First-principles data

When Tl2BiScS4 (P2/m) is calculated with r2SCAN+rVV10, the conduction-band effective mass along the [101] axis is 0.20 m_e, the electron effective mass along b is 0.21 m_e and the effective mass of electrons at an angle of 8° to [101̄] is 0.77 m_e.
We ran r2SCAN+rVV10 on SrAuScTe₃ (Pnma) and found that its me* is 0.93 m_e.
When YZr₅O₁₂ (P1) is calculated with r²SCAN, the ⟨V_Bader⟩(Y) is 11.9 Å3, the ⟨V_Bader⟩(Zr) is 10.0 Å3 and the ⟨V_Bader⟩(O) is 12.5 Å3.
We ran r2SCAN+rVV10 on In₃Te (P4/mmm) and found that its volume is 28 Å³ per atom.
When orthorhombic GeS is calculated with r2SCAN+rVV10 shifted to the HSE06 gap, the n (E ∥ a, λ = 589 nm) is 3.87, the refractive index n along [010] at λ = 589 nm is 3.69 and the refractive index at 589 nm for light polarized along c is 3.67. When it is measured, the refractive index is 3.48 (at 589 nm).
We ran r²SCAN on Ti₂RhAl₃ (P6₃/mmc) and found that its real dielectric function ε1(633 nm) is -3.1 and its imaginary part of the dielectric function at 633 nm is 24.
We ran r2SCAN+rVV10 on KLuGeS₃ (P2₁/m) and found that its abs(CQ) for Lu is 162 MHz, its position of the highest-frequency peak in the lutetium NQR spectrum is 32.4 MHz, its Ge-site Vzz is -9.15 ×10²¹ V/m², its asymmetry parameter η of the Ge EFG tensor is 0.23, its abs(CQ) for Ge is 43.4 MHz and its position of the highest-frequency peak in the germanium NQR spectrum is 7.20 MHz.
When La2Co3RuAs4 (P-4m2) is calculated with r²SCAN, the bulk resistivity times mean free path along the axis where the product is largest is 55.5 ×10⁻¹⁶ Ω m².
When CaAg2GeSe4 (Pmn21) is calculated with r2SCAN+rVV10, the number of electrons in occupied 4d states per Ag atom is 9.8, the Ag 4d-band center vs. VBM (occupied states) is -3.20 eV, the number of electrons in occupied 4s states per Ge atom is 1.3, the Ge 4s-band center vs. VBM (occupied states) is -9.75 eV, the number of electrons in occupied 4p states per Ge atom is 2.2 and the number of electrons in occupied 4p states per Se atom is 4.8.
When Pd5GaBi (P4/mmm) is calculated with r²SCAN, the second-order elastic constant C11 is 178 GPa, the second-order elastic constant C12 is 114 GPa, the second-order elastic constant C13 is 122 GPa, the second-order elastic constant C33 is 191 GPa, the second-order elastic constant C44 is 67.5 GPa and the second-order elastic constant C66 is 62.7 GPa.
We ran r²SCAN on Ti₃VFe₈ (R3m) and found that its average QTAIM charge of Ti is 1.29 e, its average QTAIM charge of V is 0.83 e and its average QTAIM charge of Fe is -0.59 e.
When Ca5Au6 (Immm) is calculated with r²SCAN, the imaginary part of the interband dielectric function at 3 eV is 8.0 and the imaginary part of the interband dielectric function at 5 eV is 3.9.
When BaCu₂MnBr₈ (C2/m) is calculated with r2SCAN+U+rVV10, the average QTAIM charge of Ba is 1.60 e, the average QTAIM charge of Cu is 0.78 e, the average QTAIM charge of Mn is 1.38 e and the average QTAIM charge of Br is -0.57 e.
We ran r²SCAN on WMo₁₁ (Immm) and found that its volume is 16 Å³ per atom.
We ran r²SCAN on HfZrNb₂Sn₂ (I4mm) and found that its heat of formation is -0.4 eV per atom.
When Ni₂TaSn (P6₃/mmc) is calculated with r²SCAN, the Ni 3d projected DOS at the Fermi level (states/eV per Ni atom) is 0.59, the Ta 5d projected DOS at the Fermi level (states/eV per Ta atom) is 0.84, the Sn 5s projected DOS at the Fermi level (states/eV per Sn atom) is 0.016 and the Sn 5p projected DOS at the Fermi level (states/eV per Sn atom) is 0.28.
We ran r2SCAN+U on Mg₂NiTa₂O₈ (C2/c) and found that its second-order elastic constant C44 is 87.6 GPa, its second-order elastic constant C55 is 66.3 GPa, its second-order elastic constant C66 is 63.0 GPa, its second-order elastic constant C15 is 16.5 GPa, its second-order elastic constant C25 is 6.2 GPa and its second-order elastic constant C35 is 27.7 GPa.
When CsCrO₃Cl (Pnma) is calculated with r2SCAN + spin-orbit coupling, the spin-splitting energy ΔE (VB) is 0.00 meV, the linear-in-k valence-band spin-splitting parameter is 0.00 eV Å, the spin-splitting energy ΔE (CB) is 0.00 meV and the conduction-band spin-splitting coefficient α is 0.00 eV Å.
We ran r2SCAN+rVV10 on GeTaSe₄ (C2/m) and found that its mean imaginary dielectric constant ε₂ due to interband transitions at wavelengths of 800 to 2500 nm is 14.
We ran HSE on Na2NiAlF7 (Imma) and found that its calculated minimum direct band gap is 6.57 eV.
We ran r²SCAN on CuTa₂O₆ (Immm) and found that its second-order elastic constant C11 is 500 GPa, its second-order elastic constant C12 is 67.1 GPa, its second-order elastic constant C13 is 69.5 GPa, its second-order elastic constant C22 is 413 GPa, its second-order elastic constant C23 is 106 GPa and its second-order elastic constant C33 is 437 GPa.
When Sr₃Mg₂Al₉ (Immm) is calculated with r²SCAN, the C_abs/V of a small sphere in water (400–700 nm) is 11 μm²/μm³ and the C_abs/V of a small sphere in water (700–1350 nm) is 4.6 μm²/μm³.
We ran r²SCAN on BaAgAuF₆ (C2) and found that its energy spacing of the two uppermost valence bands is 1.07 eV.
When SrLaRu₂Si₂ (P4mm) is calculated with r²SCAN, the imaginary part of the interband dielectric function at 3 eV is 11 and the imaginary part of the interband dielectric function at 5 eV is 7.0.
When Sc5Ag2 (Ibam) is calculated with r²SCAN, the ⟨V_Bader⟩(Sc) is 15.3 Å3 and the ⟨V_Bader⟩(Ag) is 39.7 Å3.
We ran r²SCAN on Rh₃Si₂ (P3̄m1) and found that its unscreened plasma energy of the conduction electrons is 5.44 eV, its smallest principal Drude plasma energy ħω_p is 4.79 eV, its position of the lowest plasmon resonance is 21.66 eV, its αs (opaque sample) is 45 %, its daylight transmission at 10 nm thickness is 28 % and its bandwidth of hyperbolic dispersion is 0.00 eV.
We ran r2SCAN+rVV10 on Rb3Bi5Cu2S10 (Pnnm) and found that its shear modulus is 21.3 GPa, its Young's modulus E is 53.9 GPa, its Poisson ratio (ν) is 0.26, its crystal density is 5.56 g/cm³, its bulk modulus of elasticity is 37.4 GPa and its elastic anisotropy index Aᵁ is 0.35.
When AgSe₂ (Pnnm) is calculated with r²SCAN, the C_abs/V of a small sphere in water (400–700 nm) is 16 μm²/μm³ and the C_abs/V of a small sphere in water (700–1350 nm) is 25 μm²/μm³.
When Ca₂Pt₅Be₄ (Fmmm) is calculated with r²SCAN, the shortest Pt–Be distance is 2.26 Å and the shortest Ca–Pt distance is 3.16 Å.
When Ba₄PdSi₃ (Pmm2) is calculated with r²SCAN, the real dielectric function ε1(633 nm) is 5.5 and the imaginary part of the dielectric function at 633 nm is 12.
We ran r²SCAN on Ni2CuGa (Fm-3m) and found that its shortest Ni–Cu distance is 2.45 Å and its shortest Ni–Ga distance is 2.45 Å.
When BaSr₂F₇ (C2/m) is calculated with r²SCAN, the bulk modulus divided by modulus of rigidity is 2.95, the longitudinal sound velocity is 4.54 km/s, the S-wave velocity VS is 2.19 km/s, the mean sound speed is 2.47 km/s, the ΘD is 282 K and the κL,min is 0.73 W/m-K.